Relaxed structures from a DFT study of Ga on Mg's site next to Sc on Mg's site in MgO (Fm-3m)

They can include metastable forms and reference structures, such as a clean host or a free molecule. Learned potentials proposed many of the starting structures, and made any amorphous part.

A periodic cell (GaMg173O175Sc, charge +2), relaxed in r2SCAN:
350
Lattice="-14.7133 -6.3057 0 0 -6.3057 14.7133 2.1019 10.5095 12.6114" pbc="T T T"
Mg -12.674 -6.305 2.142
O -8.413 -4.294 2.097
O -12.601 -4.22 2.096
Mg -10.528 -4.16 2.139
Mg -8.404 -2.064 2.106
O -6.319 -2.113 2.101
Mg -4.2 -2.098 2.104
Mg -2.113 0.001 2.105
O -0.005 0 2.099
O -12.605 -6.305 4.197
Mg -10.53 -6.305 4.242
Mg -12.622 -4.196 4.217
O -10.503 -4.212 4.2
Mg -8.404 -4.182 4.231
O -6.315 -4.213 4.196
Mg -10.513 -2.09 4.215
O -8.41 -2.112 4.192
Mg -6.302 -2.097 4.209
O -4.209 -2.105 4.201
Mg -2.105 -2.102 4.208
O -6.309 -0.003 4.202
Mg -4.206 0.001 4.205
O -2.105 -0.001 4.203
Mg -0.017 0.001 4.216
Mg -2.107 2.103 4.206
O 0.001 2.1 4.201
Mg -12.619 -6.305 6.317
O -10.499 -6.305 6.301
Mg -8.406 -6.305 6.342
O -12.609 -4.206 6.304
Mg -10.513 -4.199 6.317
O -8.408 -4.215 6.299
Mg -6.301 -4.2 6.314
O -4.208 -4.206 6.303
Mg -12.614 -2.099 6.309
O -10.507 -2.104 6.304
Mg -8.407 -2.099 6.311
O -6.31 -2.105 6.303
Mg -4.203 -2.102 6.308
O -2.104 -2.102 6.305
Mg -0.004 -2.102 6.31
Mg -10.512 0.002 6.305
O -8.408 -0.002 6.303
Mg -6.304 0 6.303
O -4.207 -0.001 6.306
Mg -2.105 0 6.308
O 0 0 6.305
Mg -4.203 2.101 6.302
O -2.103 2.102 6.305
Mg -0.004 2.104 6.309
O 0.001 4.203 6.304
Mg -12.615 -8.406 8.408
O -12.609 -6.306 8.408
Mg -10.512 -6.303 8.415
O -8.408 -6.306 8.412
Mg -6.302 -6.305 8.415
Mg -12.613 -4.203 8.411
O -10.508 -4.205 8.408
Mg -8.407 -4.203 8.415
O -6.308 -4.205 8.407
Mg -4.203 -4.204 8.41
O -2.103 -4.204 8.408
O -12.61 -2.102 8.408
Mg -10.511 -2.103 8.409
O -8.407 -2.103 8.407
Mg -6.304 -2.104 8.408
O -4.206 -2.101 8.408
Mg -2.103 -2.102 8.408
O 0 -2.101 8.409
Mg -12.614 -0.001 8.405
O -10.507 0.002 8.41
Mg -8.408 -0.009 8.398
O -6.308 0.003 8.41
Mg -4.202 -0.003 8.405
O -2.104 0.001 8.409
Mg -0.002 0 8.409
O -8.406 2.106 8.408
Mg -6.301 2.096 8.392
O -4.207 2.105 8.41
Mg -2.099 2.101 8.405
O 0 2.102 8.408
Mg -4.192 4.204 8.392
O -2.103 4.204 8.409
Mg 0.001 4.204 8.406
O 0 6.306 8.408
Mg -6.267 4.204 10.448
O -12.609 -8.41 10.513
Mg -10.511 -8.398 10.501
Mg -12.613 -6.303 10.51
O -10.509 -6.307 10.512
Mg -8.407 -6.303 10.512
O -6.307 -6.308 10.512
Mg -4.204 -6.306 10.509
O -12.611 -4.204 10.511
Mg -10.51 -4.204 10.511
O -8.408 -4.204 10.512
Mg -6.305 -4.206 10.51
O -4.205 -4.204 10.511
Mg -2.105 -4.203 10.508
O 0.002 -4.205 10.512
Mg -12.612 -2.104 10.508
O -10.507 -2.1 10.511
Mg -8.408 -2.109 10.508
O -6.307 -2.099 10.513
Mg -4.202 -2.106 10.508
O -2.103 -2.101 10.512
Mg -0.003 -2.1 10.508
O -12.609 0.002 10.512
Mg -10.515 -0.01 10.504
O -8.405 0.003 10.515
Mg -6.301 -0.012 10.502
O -4.208 0.004 10.514
Mg -2.099 -0.002 10.507
O 0 0 10.512
Mg -12.623 2.097 10.503
O -10.5 2.112 10.519
Mg -8.41 2.061 10.468
O -6.312 2.118 10.521
Mg -4.191 2.095 10.499
O -2.104 2.105 10.513
Mg 0.002 2.101 10.508
O -8.396 4.204 10.524
O -4.211 4.204 10.517
Mg -2.091 4.203 10.502
O -0.001 4.204 10.512
O -2.104 6.302 10.513
Mg 0 6.305 10.507
O -12.603 -10.519 12.621
Mg -12.618 -8.397 12.606
O -10.507 -8.411 12.618
Mg -8.403 -8.396 12.604
O -12.611 -6.307 12.614
Mg -10.51 -6.298 12.61
O -8.408 -6.309 12.616
Mg -6.304 -6.303 12.61
O -4.206 -6.308 12.613
Mg -2.11 -6.306 12.608
Mg -12.611 -4.203 12.611
O -10.509 -4.204 12.613
Mg -8.407 -4.205 12.612
O -6.307 -4.205 12.613
Mg -4.205 -4.206 12.61
O -2.103 -4.204 12.613
Mg -0.012 -4.199 12.606
O -12.609 -2.1 12.612
Mg -10.512 -2.109 12.611
O -8.406 -2.101 12.614
Mg -6.303 -2.114 12.61
O -4.206 -2.1 12.614
Mg -2.103 -2.103 12.61
O 0.001 -2.103 12.615
Mg -12.62 -0.009 12.611
O -10.504 0.003 12.614
Mg -8.409 -0.028 12.61
O -6.309 0.011 12.623
Mg -4.193 -0.012 12.608
O -2.104 0.003 12.615
Mg 0.001 0.002 12.61
O -12.611 2.106 12.613
Mg -10.551 2.062 12.61
O -8.401 2.115 12.618
Mg -6.269 2.059 12.593
O -4.209 2.111 12.618
Mg -2.091 2.097 12.608
O -0.001 2.103 12.614
O -10.496 4.204 12.624
Sc -8.428 4.204 12.591
Mg -4.166 4.204 12.592
O -2.107 4.204 12.623
Mg 0.007 4.202 12.609
Mg -6.269 6.349 12.594
O -4.209 6.296 12.619
Mg -2.093 6.309 12.608
O -0.001 6.305 12.613
O -2.106 8.404 12.615
Mg -0.007 8.406 12.611
O -6.303 4.204 12.678
Mg -12.654 -10.468 14.712
O -10.503 -10.522 14.72
O -12.607 -8.41 14.717
Mg -10.512 -8.379 14.712
O -8.411 -8.418 14.726
Mg -6.296 -8.396 14.711
Mg -12.613 -6.298 14.714
O -10.508 -6.306 14.716
Mg -8.406 -6.295 14.712
O -6.308 -6.309 14.715
Mg -4.206 -6.304 14.713
O -2.107 -6.307 14.714
Mg -0.035 -6.305 14.713
O -12.61 -4.203 14.714
Mg -10.51 -4.202 14.714
O -8.408 -4.204 14.714
Mg -6.305 -4.206 14.714
O -4.206 -4.204 14.714
Mg -2.111 -4.202 14.713
O 0 -4.208 14.715
Mg -12.61 -2.104 14.715
O -10.506 -2.098 14.713
Mg -8.409 -2.112 14.716
O -6.307 -2.103 14.713
Mg -4.202 -2.109 14.714
O -2.105 -2.099 14.714
Mg -0.011 -2.092 14.714
O -12.608 0.004 14.712
Mg -10.517 -0.011 14.719
O -8.396 0.011 14.711
Mg -6.302 -0.038 14.717
O -4.217 0.011 14.712
Mg -2.097 -0.003 14.714
O -0.001 0.002 14.714
Mg -12.626 2.096 14.719
O -10.498 2.119 14.707
Mg -4.177 2.08 14.718
O -2.109 2.114 14.713
Mg 0.007 2.101 14.715
O -6.311 2.193 14.708
O -8.341 4.204 14.717
O -4.277 4.204 14.712
Mg -2.066 4.204 14.716
O 0.004 4.205 14.714
Mg -4.177 6.327 14.718
O -2.11 6.294 14.713
Mg 0.004 6.306 14.716
O -0.004 8.406 14.713
Mg -8.426 2.059 14.75
Ga -6.266 4.204 14.753
O -6.308 4.204 16.742
Mg -12.62 -8.395 16.821
O -10.498 -8.418 16.813
O -12.609 -6.308 16.815
Mg -10.512 -6.294 16.818
O -8.409 -6.304 16.815
Mg -6.304 -6.298 16.817
O -4.209 -6.309 16.815
Mg -12.611 -4.201 16.817
O -10.509 -4.202 16.815
Mg -8.408 -4.201 16.816
O -6.307 -4.204 16.815
Mg -4.206 -4.203 16.816
O -2.105 -4.204 16.814
Mg -0.017 -4.197 16.821
O -12.61 -2.099 16.814
Mg -10.511 -2.104 16.818
O -8.406 -2.098 16.813
Mg -6.305 -2.109 16.818
O -4.206 -2.098 16.813
Mg -2.105 -2.101 16.817
O 0.002 -2.104 16.813
Mg -12.614 -0.001 16.819
O -10.505 0.006 16.811
Mg -8.411 -0.011 16.826
O -6.307 0.011 16.802
Mg -4.199 -0.005 16.82
O -2.105 0.003 16.812
Mg 0 0.003 16.818
O -12.61 2.105 16.813
Mg -10.52 2.096 16.828
O -8.401 2.112 16.811
Mg -6.302 2.081 16.842
O -4.212 2.111 16.807
Mg -2.095 2.099 16.821
O -0.001 2.104 16.814
Mg -4.175 4.204 16.844
O -2.109 4.204 16.805
Mg 0.007 4.204 16.819
Mg -2.096 6.309 16.821
O -0.001 6.306 16.813
O -12.608 -8.412 18.913
Mg -12.614 -6.301 18.919
O -10.508 -6.308 18.915
Mg -8.407 -6.298 18.919
O -12.611 -4.203 18.916
Mg -10.511 -4.201 18.917
O -8.408 -4.203 18.916
Mg -6.305 -4.204 18.916
O -4.206 -4.204 18.916
Mg -12.612 -2.101 18.917
O -10.509 -2.099 18.915
Mg -8.409 -2.103 18.916
O -6.306 -2.098 18.913
Mg -4.203 -2.103 18.916
O -2.103 -2.101 18.915
Mg -0.004 -2.099 18.92
O -12.611 0.002 18.916
Mg -10.513 -0.001 18.919
O -8.405 0.005 18.914
Mg -6.304 -0.004 18.921
O -4.207 0.004 18.913
Mg -2.101 0 18.918
O 0 0 18.915
O -10.507 2.106 18.915
Mg -8.411 2.099 18.927
O -6.306 2.114 18.91
Mg -4.199 2.099 18.924
O -2.105 2.105 18.914
Mg 0.001 2.102 18.919
O -4.215 4.204 18.911
Mg -2.096 4.204 18.924
O -0.002 4.205 18.915
Mg 0 6.306 18.919
O -12.61 -6.306 21.018
Mg -12.614 -4.204 21.016
O -10.508 -4.203 21.019
Mg -8.408 -4.205 21.011
O -6.307 -4.203 21.017
O -12.611 -2.101 21.019
Mg -10.514 -2.101 21.011
O -8.407 -2.1 21.015
Mg -6.303 -2.102 21.009
O -4.205 -2.101 21.017
Mg -2.1 -2.101 21.016
Mg -12.615 0.001 21.017
O -10.508 0.001 21.019
Mg -8.409 0.002 21.013
O -6.306 0.003 21.016
Mg -4.201 0.001 21.016
O -2.103 0 21.018
Mg 0 0.001 21.019
O -8.406 2.103 21.019
Mg -6.304 2.102 21.023
O -4.206 2.103 21.018
Mg -2.1 2.102 21.02
O -0.001 2.102 21.019
O -2.105 4.203 21.018
Mg -0.002 4.204 21.018
O -12.609 -4.202 23.123
Mg -10.516 -4.209 23.109
Mg -12.623 -2.102 23.11
O -10.504 -2.101 23.122
Mg -8.409 -2.102 23.087
O -6.309 -2.101 23.116
Mg -10.516 0.006 23.11
O -8.406 -0.004 23.122
Mg -6.3 0.006 23.107
O -4.207 -0.003 23.123
Mg -2.098 0.001 23.117
O -6.308 2.098 23.125
Mg -4.201 2.104 23.119
O -2.104 2.1 23.122
Mg -0.003 2.101 23.118
O -0.001 4.203 23.122
O -12.611 -2.102 25.229
Mg -10.554 -2.102 25.179
Mg -8.41 0.041 25.182
O -6.312 -0.016 25.235
Mg -4.191 0.007 25.213
O -4.209 2.096 25.228
Mg -2.1 2.103 25.22
O -0.001 2.101 25.225

A periodic cell (GaMg173O175Sc), relaxed in r2SCAN:
350
Lattice="-14.7133 -6.3057 0 0 -6.3057 14.7133 2.1019 10.5095 12.6114" pbc="T T T"
Mg -12.752 -6.306 2.138
O -12.653 -4.169 2.11
O -8.372 -4.033 2.138
O -6.283 -2.072 2.102
Mg -4.201 -2.096 2.102
Mg -8.401 -2.047 2.109
Mg -2.112 0.001 2.105
O -0.042 0 2.107
Mg -10.517 -4.183 2.162
Mg -10.561 -6.305 4.217
Mg -12.632 -4.201 4.213
O -10.515 -4.196 4.219
Mg -8.402 -4.173 4.21
O -6.301 -4.201 4.21
Mg -10.512 -2.087 4.214
O -8.408 -2.071 4.227
Mg -6.304 -2.093 4.206
O -4.203 -2.101 4.207
Mg -2.109 -2.106 4.21
O -6.303 0.006 4.207
Mg -4.204 0.001 4.207
O -2.111 -0.001 4.211
Mg -0.03 -0.001 4.232
Mg -2.106 2.105 4.208
O -0.015 2.108 4.211
O -12.68 -6.306 4.257
Mg -12.63 -6.306 6.319
O -10.519 -6.305 6.31
Mg -8.412 -6.303 6.32
O -12.617 -4.198 6.314
Mg -10.514 -4.2 6.311
O -8.409 -4.198 6.309
Mg -6.305 -4.202 6.308
O -4.203 -4.205 6.308
Mg -12.612 -2.098 6.309
O -10.512 -2.096 6.313
Mg -8.409 -2.094 6.312
O -6.304 -2.102 6.307
Mg -4.204 -2.104 6.308
O -2.106 -2.106 6.311
Mg -0.007 -2.106 6.314
Mg -10.511 0.005 6.311
O -8.409 0.007 6.313
Mg -6.304 -0.003 6.305
O -4.204 -0.003 6.306
Mg -2.108 -0.002 6.314
O -0.018 -0.002 6.324
O -6.305 2.098 6.302
Mg -4.2 2.099 6.302
O -2.102 2.102 6.306
Mg -0.004 2.104 6.311
O 0.003 4.208 6.305
Mg -12.614 -8.41 8.41
O -12.615 -6.307 8.413
Mg -10.515 -6.304 8.408
O -8.41 -6.302 8.406
Mg -6.303 -6.303 8.406
Mg -12.613 -4.202 8.41
O -10.511 -4.202 8.41
Mg -8.409 -4.2 8.408
O -6.306 -4.204 8.407
Mg -4.202 -4.205 8.408
O -2.1 -4.206 8.411
O -12.61 -2.098 8.411
Mg -10.511 -2.099 8.411
O -8.409 -2.099 8.411
Mg -6.304 -2.104 8.406
O -4.202 -2.106 8.408
Mg -2.101 -2.105 8.411
O -0.001 -2.106 8.413
Mg -12.609 0.003 8.411
O -10.508 0.004 8.414
Mg -8.407 0 8.408
O -6.305 -0.011 8.399
Mg -4.201 -0.005 8.406
O -2.103 -0.004 8.411
Mg -0.004 -0.002 8.413
O -8.407 2.105 8.404
Mg -6.299 2.083 8.388
O -4.197 2.096 8.392
Mg -2.097 2.1 8.404
O 0.002 2.102 8.41
Mg -4.176 4.205 8.378
O -2.083 4.206 8.39
Mg 0.005 4.206 8.404
O 0.005 6.31 8.407
Mg -6.27 4.205 10.37
O -4.15 4.205 10.442
O -12.609 -8.41 10.513
Mg -10.509 -8.404 10.506
Mg -12.612 -6.306 10.511
O -10.511 -6.305 10.51
Mg -8.408 -6.301 10.505
O -6.304 -6.302 10.505
Mg -4.201 -6.304 10.507
O -12.611 -4.204 10.51
Mg -10.51 -4.203 10.51
O -8.408 -4.202 10.508
Mg -6.305 -4.204 10.506
O -4.202 -4.205 10.508
Mg -2.099 -4.205 10.511
O 0.005 -4.206 10.515
Mg -12.61 -2.101 10.51
O -10.509 -2.1 10.512
Mg -8.407 -2.102 10.51
O -6.305 -2.107 10.505
Mg -4.2 -2.106 10.507
O -2.098 -2.106 10.511
Mg 0.003 -2.104 10.512
O -12.608 0.003 10.513
Mg -10.506 0.002 10.515
O -8.407 0.004 10.517
Mg -6.299 -0.008 10.501
O -4.196 -0.007 10.506
Mg -2.099 -0.003 10.509
O 0.003 -0.003 10.511
Mg -12.609 2.103 10.512
O -10.497 2.104 10.523
Mg -8.391 2.099 10.494
O -6.298 2.068 10.468
Mg -4.195 2.1 10.489
O -2.094 2.097 10.504
Mg 0.002 2.101 10.508
O -8.403 4.205 10.508
Mg -2.089 4.205 10.491
O 0.005 4.205 10.506
O -2.094 6.312 10.502
Mg 0.002 6.309 10.507
O -6.199 4.204 12.266
O -12.598 -10.511 12.624
Mg -12.606 -8.409 12.615
O -10.508 -8.41 12.616
Mg -8.401 -8.399 12.6
O -12.609 -6.307 12.612
Mg -10.509 -6.304 12.611
O -8.407 -6.3 12.605
Mg -6.303 -6.302 12.606
O -4.201 -6.303 12.608
Mg -2.102 -6.305 12.609
Mg -12.611 -4.204 12.611
O -10.51 -4.204 12.611
Mg -8.408 -4.203 12.609
O -6.305 -4.204 12.608
Mg -4.201 -4.205 12.609
O -2.098 -4.206 12.611
Mg 0.004 -4.205 12.613
O -12.611 -2.102 12.61
Mg -10.511 -2.103 12.612
O -8.407 -2.106 12.612
Mg -6.302 -2.11 12.605
O -4.199 -2.11 12.608
Mg -2.097 -2.106 12.611
O 0.006 -2.106 12.613
Mg -12.615 -0.003 12.612
O -10.505 0.003 12.613
Mg -8.399 -0.015 12.622
O -6.299 -0.017 12.6
Mg -4.194 -0.015 12.609
O -2.095 -0.006 12.609
Mg 0.003 -0.002 12.611
O -12.618 2.103 12.613
Mg -10.527 2.098 12.629
O -8.377 2.109 12.643
Mg -6.246 2.081 12.604
O -4.189 2.095 12.606
Mg -2.097 2.099 12.607
O 0.002 2.101 12.61
O -10.512 4.203 12.616
Mg -4.191 4.204 12.56
O -2.098 4.204 12.602
Mg 0 4.203 12.607
Mg -6.246 6.327 12.603
O -4.19 6.313 12.605
Mg -2.099 6.308 12.606
O -0.001 6.305 12.61
O -2.098 8.412 12.607
Mg -0.004 8.407 12.61
Sc -8.246 4.204 12.773
Mg -12.628 -10.506 14.73
O -10.478 -10.516 14.744
O -12.604 -8.411 14.714
Mg -10.5 -8.392 14.723
O -8.401 -8.39 14.7
Mg -6.297 -8.393 14.71
Mg -12.611 -6.305 14.714
O -10.509 -6.301 14.714
Mg -8.405 -6.297 14.707
O -6.302 -6.298 14.709
Mg -4.202 -6.302 14.711
O -2.105 -6.305 14.711
Mg -0.018 -6.306 14.707
O -12.614 -4.205 14.713
Mg -10.513 -4.204 14.713
O -8.409 -4.204 14.712
Mg -6.304 -4.204 14.712
O -4.202 -4.205 14.712
Mg -2.103 -4.204 14.713
O -0.004 -4.206 14.715
Mg -12.617 -2.106 14.714
O -10.516 -2.107 14.714
Mg -8.415 -2.11 14.717
O -6.305 -2.116 14.714
Mg -4.194 -2.111 14.713
O -2.095 -2.109 14.712
Mg 0 -2.101 14.714
Mg -6.299 -0.055 14.72
O -12.625 -0.012 14.714
Mg -10.521 -0.009 14.72
O -8.421 -0.017 14.72
O -4.181 -0.03 14.713
Mg -2.096 -0.008 14.713
O 0.003 -0.002 14.712
O -6.27 1.932 14.749
Mg -12.634 2.082 14.721
O -10.553 2.067 14.722
Mg -4.198 2.072 14.719
O -2.098 2.096 14.712
Mg 0 2.099 14.712
Ga -6.284 4.204 14.735
O -4.167 4.203 14.719
Mg -2.088 4.202 14.709
O -0.002 4.2 14.711
Mg -4.198 6.335 14.719
O -2.101 6.309 14.712
Mg -0.006 6.302 14.714
O -0.007 8.405 14.714
Mg -8.416 2.081 14.773
O -8.754 4.204 14.82
Mg -12.62 -8.399 16.822
O -10.522 -8.39 16.822
O -12.616 -6.3 16.816
Mg -10.516 -6.297 16.819
O -8.408 -6.291 16.816
Mg -6.297 -6.296 16.816
O -4.199 -6.298 16.816
Mg -12.615 -4.203 16.817
O -10.513 -4.203 16.817
Mg -8.409 -4.203 16.817
O -6.304 -4.204 16.817
Mg -4.202 -4.202 16.817
O -2.106 -4.2 16.817
Mg -0.02 -4.185 16.823
O -12.616 -2.105 16.817
Mg -10.515 -2.105 16.819
O -8.412 -2.109 16.819
Mg -6.305 -2.111 16.824
O -4.201 -2.107 16.818
Mg -2.103 -2.098 16.817
O -0.009 -2.091 16.817
Mg -12.619 -0.006 16.82
O -10.517 -0.007 16.823
Mg -8.411 -0.014 16.825
O -6.306 -0.03 16.838
Mg -4.202 -0.009 16.817
O -2.101 0.001 16.817
Mg -0.002 0.003 16.817
O -12.63 2.094 16.823
Mg -10.532 2.099 16.825
O -8.414 2.095 16.83
Mg -6.3 2.073 16.821
O -4.198 2.1 16.821
Mg -2.1 2.1 16.816
O -0.001 2.102 16.815
Mg -4.188 4.204 16.831
O -2.098 4.203 16.818
Mg -0.001 4.202 16.818
Mg -2.101 6.306 16.817
O -0.004 6.302 16.818
O -6.301 4.205 16.853
O -12.615 -8.4 18.925
Mg -12.614 -6.301 18.921
O -10.513 -6.297 18.922
Mg -8.408 -6.296 18.927
O -12.613 -4.202 18.92
Mg -10.513 -4.202 18.92
O -8.409 -4.202 18.92
Mg -6.304 -4.205 18.92
O -4.203 -4.204 18.918
Mg -12.614 -2.103 18.92
O -10.513 -2.104 18.92
Mg -8.411 -2.105 18.919
O -6.306 -2.109 18.922
Mg -4.201 -2.102 18.917
O -2.102 -2.098 18.917
Mg -0.002 -2.096 18.921
O -12.616 -0.004 18.922
Mg -10.514 -0.003 18.921
O -8.412 -0.004 18.921
Mg -6.306 -0.006 18.92
O -4.201 0 18.918
Mg -2.1 0.003 18.917
O 0.001 0.004 18.919
O -10.517 2.096 18.926
Mg -8.413 2.1 18.921
O -6.307 2.1 18.919
Mg -4.202 2.102 18.918
O -2.099 2.104 18.918
Mg 0 2.103 18.919
O -4.201 4.205 18.922
Mg -2.098 4.204 18.921
O 0 4.203 18.92
Mg -0.002 6.304 18.921
O -12.61 -6.301 21.023
Mg -12.611 -4.202 21.022
O -10.51 -4.201 21.023
Mg -8.409 -4.203 21.019
O -12.611 -2.102 21.023
Mg -10.512 -2.102 21.019
O -8.41 -2.102 21.016
Mg -6.303 -2.103 21.009
O -4.197 -2.101 21.011
Mg -2.094 -2.099 21.013
Mg -12.611 -0.002 21.023
O -10.511 -0.002 21.023
Mg -8.41 0.001 21.015
O -6.305 0.003 21.012
Mg -4.198 0.004 21.012
O -2.097 0.005 21.015
Mg 0.003 0.004 21.02
O -8.41 2.103 21.019
Mg -6.306 2.106 21.013
O -4.202 2.106 21.015
Mg -2.099 2.105 21.018
O 0.003 2.105 21.021
O -2.099 4.205 21.02
Mg 0.002 4.204 21.021
O -12.607 -4.201 23.126
Mg -10.508 -4.202 23.125
Mg -12.608 -2.102 23.125
O -10.507 -2.102 23.125
Mg -8.414 -2.101 23.103
O -6.301 -2.101 23.08
Mg -10.508 0 23.124
O -8.406 0 23.115
Mg -6.299 0.02 23.099
O -4.196 0.008 23.103
Mg -2.094 0.005 23.114
O -6.305 2.114 23.108
Mg -4.199 2.108 23.114
O -2.097 2.106 23.117
Mg 0.003 2.104 23.121
O 0.004 4.205 23.122
O -12.608 -2.102 25.226
Mg -10.499 -2.102 25.233
Mg -8.391 0.005 25.205
O -6.297 0.035 25.18
Mg -4.195 0.003 25.2
O -4.196 2.109 25.216
Mg -2.099 2.105 25.218
O 0.003 2.105 25.222
